Simulation summary

compound; system; method; remark; result
amorphous HfO2 with 6.7 OH per nm²; "reaction C3H4F3S* → C3H3F3 + S* + H* at a full inhibitor layer of CF3C2H4SH (bound by CF3C2H4SH + OH* → C3H4SF3* + H2O; 3.3 per nm²), 1.19 nm² cell"; rev-vdW-DF2//r2SCAN+rVV10; "r2SCAN+rVV10 missed its lab check on layers' densities and losses; one patch of a glass that a learned potential made"; "energy barrier 1.86 eV; reaction energy excluding product desorption 1.36 eV; reaction energy to the separated products 1.90 eV; ΔE_des (gaseous product) 0.54 eV"
bare (0001) face of ruthenium; "reaction Ru(tmm)(CO)3 → C7H5O3Ru* + H* (by C-H scission; Ru(tmm)(CO)3 = tricarbonyl(trimethylenemethane)ruthenium) at a full inhibitor layer of butylsilane (bound by SiH3(nBu) → SiC4H10* + H2; 6.3 per nm²), 1.57 nm² supercell, gas pressure 10 Pa"; transition-state theory on optB88-vdW//r2SCAN+rVV10; "not checked against measurements; a surface atom is drawn up, over an unknown barrier; from a constrained structure, not a true saddle; the reference layer relaxed to a lower form; with estimated vibrations"; base-10 logarithm of the unimolecular rate constant from the adsorbed state in s⁻¹ at 250 °C -66.6
bare (110) face of tungsten; "reaction Hf(MeCp)2Me2 → Hf(MeCp)Me2* + MeCp* (Hf(MeCp)2Me2 = dimethylbis(methylcyclopentadienyl)hafnium) at a full inhibitor layer of butanethiol (bound by BuSH → C4H9S* + ½ H2; 6.1 per nm²), less one molecule per cell,, 1.48 nm² supercell, gas pressure 10 Pa"; transition-state theory on rev-vdW-DF2//r2SCAN+rVV10; "not checked against measurements; from a constrained structure, not a true saddle; the inhibitors move aside, over an unknown barrier; the reference layer relaxed to a lower form; with estimated vibrations"; base-10 logarithm of the unimolecular rate constant from the adsorbed state in s⁻¹ at 250 °C -50.1
GaN(0001), with OH on three in four of the top Ga atoms and H2O on the rest; full inhibitor layer of aniline (bound by aniline + OH* → C6H6N* + H2O), 1.05 nm² cell, 2.9 molecules per nm²; optB88-vdW//r2SCAN+rVV10; "r2SCAN+rVV10 missed its lab check on layers' densities and losses; sensitive to the site; some protons have moved; the slab has a lower form; this layer may not form"; mean reaction energy per molecule -0.04 eV
bare Cu(111); "HfCl4 adsorbed on a full inhibitor layer of benzoic acid (bound by PhCOOH → C7H5O2* + ½ H2; 5.4 per nm²), 1.48 nm² cell"; r2SCAN+rVV10; -; "smallest separation between an Cl atom of the molecule and an H atom of an inhibitor 2.89 Å; height of the precursor's Hf relative to the undisturbed layer's topmost non-H atom 3.4 Å; Q_Bader(adsorbate) 0.01 e"
bare TiN(100); "dicobalt hexacarbonyl tert-butylacetylene adsorbed on a full inhibitor layer of butanethiol (bound by BuSH → C4H9S* + ½ H2; 5.6 per nm²), 1.78 nm² cell"; optB88-vdW//r2SCAN+rVV10; "not checked against measurements; its electronic state is in doubt; the reference layer relaxed to a lower form"; adsorption energy of the intact molecule, negative when bound -0.80 eV
bare (111) face of rhodium; "reaction Hf(NMe2)4 → C8H23HfN4* + H* (by C-H scission; Hf(NMe2)4 = tetrakis(dimethylamido)hafnium), 0.99 nm² supercell, gas pressure 10 Pa"; transition-state theory on rev-vdW-DF2//r2SCAN+rVV10; "this method missed its lab check on sticking probabilities; assumes that the H is carried off; crowded by its periodic images; its electronic state is in doubt; r2SCAN+rVV10's magnetism here may be an artefact"; "lg(r_net / s⁻¹) per site, competing pathways excluded, T = 150 °C 4.1; lg(r_net / s⁻¹) per site, competing pathways excluded, T = 250 °C 4.1; lg(r_net / s⁻¹) per site, competing pathways excluded, T = 350 °C 4.0; lg(r_net / s⁻¹) per site, competing pathways excluded, T = 450 °C 4.0"
β-Si3N4(0001) with 6.0 OH and 6.0 NH per nm², carrying the product of Ru(chd)(CO)3 → Ru(chd)(CO)2* + CO; reaction Ru(chd)(CO)2* + H2 → Ru(chd)(CO)2(H2) (which leaves the surface), 1.50 nm² cell; r2SCAN+rVV10; "the reference surface relaxed to a lower form; the slab has a lower form"; "Ru–H separation at the saddle point for the bond that forms 2.35 Å; d_TS(Ru–O) of the bond cleaved in the reaction 3.07 Å; lower bound on the imaginary frequency of the transition state 100 cm^-1; ZPE(TS) − ZPE(separated reactants) 0.06 eV"
bare (110) face of molybdenum; "reaction C8H17S* + H2 → OctSH + H* at a full inhibitor layer of 1-octanethiol (bound by OctSH → C8H17S* + ½ H2; 5.9 per nm²), 1.54 nm² supercell, gas pressure 10 Pa"; transition-state theory on rev-vdW-DF2//r2SCAN+rVV10; r2SCAN+rVV10 missed its lab check on layers' densities and losses; "k_B T² d ln k_des/dT for the gaseous product at 250 °C 2.31 eV; log10 k_des (k_des in s⁻¹) for the gaseous product at 250 °C -1.0"
amorphous SiO2 with 4.1 OH per nm²; "reaction O-[C4H12NSi]* + Mo(NMe2)4 → O-Mo(NMe2)3* + [C4H12NSi]NMe2 (Mo(NMe2)4 = tetrakis(dimethylamido)molybdenum) at a full inhibitor layer of bis(dimethylamino)dimethylsilane (bound by SiMe2(NMe2)2 + H* → SiC4H12N* + C2H7N; 2.1 per nm²), 1.45 nm² cell"; optB88-vdW//r2SCAN+rVV10; "not checked against measurements; its electronic state is in doubt; one patch of a glass that a learned potential made; the slab has a lower form"; energy change of reaction from isolated reactants to adsorbed products 0.72 eV
AlN(0001), with NH2 on three in four of the top Al atoms and NH3 on the rest, carrying the product of RuCpEt(CO)2 → Ru(C5H5)Et(CO)* + CO; reaction Ru(C5H5)Et(CO)* + H2 → RuHEt(CO)* + CpH, 1.00 nm² supercell, gas pressure 10 Pa; transition-state theory on HSE06-D3(BJ)//r2SCAN+rVV10; "not checked against measurements; the polar slab has an unscreened field; the precursor's own reaction is doubtful; with estimated vibrations"; base-10 logarithm of the unimolecular rate constant from the adsorbed state in s⁻¹ at 250 °C 1.1
(2×1)-reconstructed Si(100) with each dimer capped by one OH and one H (OH groups all on the same side of the row); reaction O-H* + Hf(NEtMe)4 → O-Hf(NEtMe)3* + HNEtMe (Hf(NEtMe)4 = tetrakis(ethylmethylamido)hafnium), lateral cell area: 1.18 nm²; optB88-vdW//r2SCAN+rVV10; not checked against measurements; "energy change of reaction from isolated reactants to adsorbed products -2.75 eV; overall reaction energy, separated reactants to separated products -1.80 eV; ΔE_des (gaseous product) 0.95 eV"
bare NiSi(010) surface, indexed in Pnma with b as the shortest axis; "reaction MoCl5 → MoCl4* + Cl* at a full inhibitor layer of (dimethylamino)trimethylsilane (bound by SiMe3(NMe2) → SiC5H14N* + ½ H2; 0.9 per nm²), 1.13 nm² supercell, gas pressure 10 Pa"; transition-state theory on optB88-vdW//r2SCAN+rVV10; "not checked against measurements; an unconfirmed saddle; the slab has a lower form; with estimated vibrations"; "Arrhenius activation energy E_a with the adsorbed state as initial state, T = 400 °C 0.29 eV; base-10 logarithm of the unimolecular rate constant from the adsorbed state in s⁻¹ at 400 °C 11.1; log10(forward TOF / s⁻¹) at 400 °C, without the back reaction 4.1"
amorphous WO3 with 4.1 OH/nm² (model of the native oxide on W); "reaction Ru(tmm)(CO)3 → Ru(tmm)(CO)2* + CO (Ru(tmm)(CO)3 = tricarbonyl(trimethylenemethane)ruthenium) at a full inhibitor layer of 3-hexyne (bound by hexyne + H* → C6H11*; 2.7 per nm²), less one molecule per cell,, 1.46 nm² supercell, gas pressure 10 Pa"; transition-state theory on HSE06-D3(BJ)//r2SCAN+rVV10; "not checked against measurements; from a constrained structure, not a true saddle; one patch of a glass that a learned potential made; with estimated vibrations"; "lg(r_net / s⁻¹) per site, competing pathways excluded, T = 150 °C -18.2; lg(r_net / s⁻¹) per site, competing pathways excluded, T = 250 °C -14.8; lg(r_net / s⁻¹) per site, competing pathways excluded, T = 350 °C -12.5"
amorphous MoO3 with 4.1 OH per nm² (a model of molybdenum's native oxide); "reaction Ru(tmm)(CO)3 → Ru(tmm)(CO)2* + CO (Ru(tmm)(CO)3 = tricarbonyl(trimethylenemethane)ruthenium) at a full inhibitor layer of aniline (bound by aniline + OH* → C6H6N* + H2O; 2.7 per nm²), less one molecule per cell,, 1.46 nm² cell, gas at 10 Pa"; transition-state theory on optB88-vdW//r2SCAN+rVV10; "not checked against measurements; a structure isn't fully relaxed; from a constrained structure, not a true saddle; one patch of a glass that a learned potential made; with estimated vibrations"; log10 of the rate constant of the reverse reaction in s⁻¹ at 250 °C 5.4
θ-TaN(0001) with 1 ML NH on the next-layer N sites; reaction N-H* + MoO2Cl2 → N-MoO2Cl* + HCl, 0.89 nm² supercell, gas pressure 10 Pa; transition-state theory on rev-vdW-DF2//r2SCAN+rVV10; "this method missed its lab check on sticking probabilities; a structure isn't fully relaxed; its electronic state is in doubt; with estimated vibrations"; log10 of the rate constant of the reverse reaction in s⁻¹ at 250 °C -1.2